First-principles data

triclinic Ni2B2ClF9 (P1), intermediate pair by GGA-PBEsol (remark: not the ground state) → net spin moment of the cell 8 μB, largest spin moment on one atom 1.698 μB, interaction energy of the pair (negative for attraction) -0.242 eV
monoclinic MgNa4Si2Se6 (C2), Se(Na)⁰ (site 1 of 4), 26-site supercell by rSCAN → net spin moment of the cell 1 μB, largest spin moment on one atom 0.403 μB
MgAl2Se4 (I-42m), As substituting for Se, 1 in 20 by GGA-PBEsol → net spin moment of the cell 1 μB, largest spin moment on one atom 0.347 μB
cubic SrBa2SeO6 (Fm-3m), P(O), 1 out of 24 by PBEsol+SOC → net spin moment of the cell 1 μB, largest spin moment on one atom 0.286 μB, largest orbital moment on one atom, in size 0.017 μB
W2CrSe4Te2 (P3m1), N substituting for Se (site 1 of 4), 1 in 16 by PBEsol+SOC (remark: doubtful) → net spin moment of the cell 0.001 μB, largest spin moment on one atom 0.001 μB
SiBiTe3, Te(Bi)⁰ in a sheet, 30-site supercell by r²SCAN+D4 → net spin moment of the cell 1 μB, largest spin moment on one atom 0.397 μB
tetragonal Al3GaN4 (I-42m), V(Al)⁰ (site 1 of 2), 40-site supercell by optB86b-vdW → net spin moment of the cell 3 μB, largest spin moment on one atom 0.423 μB
tetragonal Al5GaFe4 (P4/mmm), Zn(Ga), 1 out of 4 by GGA-PBEsol (remark: doubtful) → net spin moment of the cell 6.101 μB
MnGa2S3Te (P1), neutral Ga-on-Te antisite, 35-atom cell by SOGGA → net spin moment of the cell 24 μB, largest spin moment on one atom 4.221 μB
rocksalt tin monotelluride (Fm-3m, #225), Re substitutional on Sn, 1/16 substitution by r²SCAN (remark: doubtful) → net spin moment of the cell 1 μB
orthorhombic ZrGe2Si3N8 (Imm2), C(N) (next to 1 Ge and 3 Si), 1 out of 16 by r²SCAN → net spin moment of the cell 0.999 μB, largest spin moment on one atom 0.294 μB
rhombohedral SnAl2CdO6 (R3), Tl(Cd), 1 out of 7 by GAM (remark: doubtful: the moment doesn't fit the electron count, so bands are partly filled on this k-mesh) → net spin moment of the cell 0.749 μB, largest spin moment on one atom 0.282 μB
monoclinic ZnAg2SiS4 (Pc), I(S) (site 4 of 4), 1 out of 16 by r²SCAN+rVV10 → net spin moment of the cell 1 μB, largest spin moment on one atom 0.264 μB
trigonal Al2GaN3 (P31m), V(Al)⁰ (site 2 of 2), 36-site supercell by HLE17 → net spin moment of the cell 3 μB, largest spin moment on one atom 0.540 μB
monoclinic NiMgP2O7 (C2), V(O)⁰ (site 3 of 4), 33-site supercell by LDA+U → net spin moment of the cell 6 μB, largest spin moment on one atom 1.781 μB
Ti2Mo2S7Te (P3m1), neutral Mo-on-Ti antisite (6-fold site), 36-atom cell by v2-sregTM (remark: doubtful) → net spin moment of the cell 2.821 μB
trigonal Al3Ga2InP6 (P3m1), V(P)⁰ (next to 3 Al and 1 Ga), 48-site supercell by r²SCAN (remark: doubtful) → net spin moment of the cell 1 μB
CsSbCl6 (R-3), neutral Cs vacancy, 32-atom cell by GGA-PBEsol → net spin moment of the cell 0.998 μB, largest spin moment on one atom 0.044 μB
trigonal Zn2HgS2Se (P3m1), Tl(Hg), 1 out of 4 by GGA-PBEsol (remark: doubtful: the moment doesn't fit the electron count, so bands are partly filled on this k-mesh) → net spin moment of the cell 0.556 μB, largest spin moment on one atom 0.087 μB
trigonal CdAgLaP2 (P3m1), Ni(Ag), 1 out of 9 by HSE → net spin moment of the cell 1 μB, largest spin moment on one atom 0.856 μB
LiNbFeSn (F-43m), Co substituting for Fe, 1 in 8 by GGA-PBEsol (remark: doubtful: the moment doesn't fit the electron count, so bands are partly filled on this k-mesh) → net spin moment of the cell 0.759 μB, largest spin moment on one atom 0.226 μB
monoclinic Ga4CdP4S (Cm), Ti(Ga) (site 2 of 4), 1 out of 12 by r²SCAN → net spin moment of the cell 1 μB, largest spin moment on one atom 0.742 μB
titanite-type CaGe2O5 (C2/c), Mg(Ge) (4-fold site), dopant: Mg, 12.5% by GGA-PBEsol → net spin moment of the cell 2 μB, largest spin moment on one atom 0.420 μB
orthorhombic In2BaS2Se2 (Cccm), N(S), 1 out of 8 by r²SCAN → net spin moment of the cell 1 μB, largest spin moment on one atom 0.766 μB